First-principles data

crystal & space group & system & theory & thermopower at 300 K for a doping level of 1e+21 cm⁻³ [μV/K] \\
\hline
As2Se3 & P-1 & electrons & r2SCAN + SOC & -33 \\